ZrO2:N,H in the polar Pca21 orthorhombic phase, 1.56% N and 1.56% H anion-site substitution, zero stress, Zr32O62NH supercell, single domain, axis 1 ∥ long axis, axis 3 ∥ P (fluorite reference); HSE06 (remark: not checked against measurements); elastic stiffness coefficient c44 (Voigt notation): 87 GPa; elastic stiffness coefficient c55 (Voigt notation): 83 GPa; elastic stiffness coefficient c66 (Voigt notation): 119 GPa
Si- and Sn-codoped o-ZrO2 (Pca2₁), Si at 3.12% and Sn at 3.12% of the cation sublattice, 0 GPa, Zr30SiSnO64 quasirandom supercell, single configuration, single domain, 1-axis on the long axis, 3-axis on the polarization vector as defined from cubic fluorite; r2SCAN (remark: not checked against measurements); elastic stiffness coefficient c44 (Voigt notation): 78 GPa; elastic stiffness coefficient c55 (Voigt notation): 56 GPa; elastic stiffness coefficient c66 (Voigt notation): 100 GPa
Si- and Sn-codoped o-HfO2 (Pca2₁), Si at 6.25% and Sn at 6.25% of the cation sublattice, 0 GPa, Hf28Si2Sn2O64 quasirandom supercell, single configuration, single domain, 1-axis on the long axis, 3-axis on the polarization vector as defined from cubic fluorite; PBEsol (remark: not checked against measurements; the polar phase is strongly distorted); elastic stiffness coefficient c44 (Voigt notation): 72 GPa; elastic stiffness coefficient c55 (Voigt notation): 24 GPa; elastic stiffness coefficient c66 (Voigt notation): 77 GPa
polar orthorhombic (Pca21) Hf0.5Zr0.5O2 with Ba on 6.25% of the cation sites and W on 6.25% of the cation sites, stress-free, one quasi-random Hf14Zr14Ba2W2O64 cell, single domain, axis 1 the long one and 3 along the polarization as counted from fluorite; r2SCAN (remark: not checked against measurements); elastic stiffness coefficient c44 (Voigt notation): 70 GPa; elastic stiffness coefficient c55 (Voigt notation): 48 GPa; elastic stiffness coefficient c66 (Voigt notation): 78 GPa
Al,Sc-codoped polar orthorhombic (Pca2_1) HfO2 with Al on 3.12% and Sc on 3.12% of the cation sites and compensating vacancies on 1.56% of the O sites, 0 GPa, Hf30AlScO63 quasirandom supercell, single configuration, single domain, 1-axis on the long axis, 3-axis on the polarization vector as defined from cubic fluorite; r2SCAN (remark: not checked against measurements); elastic stiffness coefficient c44 (Voigt notation): 92 GPa; elastic stiffness coefficient c55 (Voigt notation): 79 GPa; elastic stiffness coefficient c66 (Voigt notation): 124 GPa
gallium-doped Hf0.25Zr0.75O2 in the polar Pca2_1 phase, Ga on 12.5% of cation sites with compensating V_O on 3.12% of O sites, 0 GPa, Zr21Hf7Ga4O62 quasirandom supercell, single configuration, single domain, 1-axis on the long axis, 3-axis on the polarization vector as defined from cubic fluorite; LDA (remark: not checked against measurements; the polar phase is strongly distorted); elastic stiffness coefficient c44 (Voigt notation): 59 GPa; elastic stiffness coefficient c55 (Voigt notation): 53 GPa; elastic stiffness coefficient c66 (Voigt notation): 65 GPa
Sr- and Nb-codoped o-ZrO2 (Pca2₁), Sr at 6.25% and Nb at 12.5% of the cation sublattice, 0 GPa, Zr26Nb4Sr2O64 quasirandom supercell, single configuration, single domain, 1-axis on the long axis, 3-axis on the polarization vector as defined from cubic fluorite; HSE06 (remark: not checked against measurements); elastic stiffness coefficient c44 (Voigt notation): 74 GPa; elastic stiffness coefficient c55 (Voigt notation): 53 GPa; elastic stiffness coefficient c66 (Voigt notation): 92 GPa
Pca21-phase Hf0.5Zr0.5O2 with strontium on 3.12% of its cation sites, 1.56% of its O sites vacant to compensate and a further 3.12% vacant without compensation, 0 GPa, Zr16Hf15SrO61 quasirandom supercell, single configuration, single domain, 1-axis on the long axis, 3-axis on the polarization vector as defined from cubic fluorite; r2SCAN (remark: not checked against measurements); elastic stiffness coefficient c44 (Voigt notation): 83 GPa; elastic stiffness coefficient c55 (Voigt notation): 76 GPa; elastic stiffness coefficient c66 (Voigt notation): 114 GPa
Y,Ge-codoped polar orthorhombic (Pca2_1) HfO2 with Y on 12.5% and Ge on 6.25% of the cation sites and compensating vacancies on 3.12% of the O sites, 0 GPa, Hf26Y4Ge2O62 quasirandom supercell, single configuration, single domain, 1-axis on the long axis, 3-axis on the polarization vector as defined from cubic fluorite; LDA (remark: not checked against measurements); elastic stiffness coefficient c44 (Voigt notation): 55 GPa; elastic stiffness coefficient c55 (Voigt notation): 67 GPa; elastic stiffness coefficient c66 (Voigt notation): 101 GPa
barium-doped Hf0.5Zr0.5O2 in the polar Pca2_1 phase, Ba on 6.25% of cation sites with compensating V_O on 3.12% of O sites, film orientation (111), biaxial strain 0%, alloy model: one Hf15Zr15Ba2O62 SQS, domain state: single, tensor axes: 1 = long axis, 3 = P direction from the fluorite reference; r2SCAN (remark: not checked against measurements); elastic stiffness coefficient c44 (Voigt notation): 85 GPa; elastic stiffness coefficient c55 (Voigt notation): 73 GPa; elastic stiffness coefficient c66 (Voigt notation): 99 GPa
scandium-doped ZrO2 in the polar Pca2_1 phase, Sc on 12.5% of cation sites with compensating V_O on 3.12% of O sites, film orientation (001), biaxial strain +2%, alloy model: one Zr28Sc4O62 SQS, domain state: single, tensor axes: 1 = long axis, 3 = P direction from the fluorite reference; r²SCAN+rVV10 (remark: not checked against measurements; the polar phase is strongly distorted); elastic stiffness coefficient c44 (Voigt notation): 66 GPa; elastic stiffness coefficient c55 (Voigt notation): 40 GPa; elastic stiffness coefficient c66 (Voigt notation): 71 GPa
zinc-doped Hf0.5Zr0.5O2 in the polar Pca2_1 phase, Zn on 3.12% of cation sites with compensating V_O on 1.56% of O sites, film orientation (111), biaxial strain +2%, alloy model: one Zr16Hf15ZnO63 SQS, domain state: single, tensor axes: 1 = long axis, 3 = P direction from the fluorite reference; PBEsol (remark: not checked against measurements); elastic stiffness coefficient c44 (Voigt notation): 71 GPa; elastic stiffness coefficient c55 (Voigt notation): 59 GPa; elastic stiffness coefficient c66 (Voigt notation): 95 GPa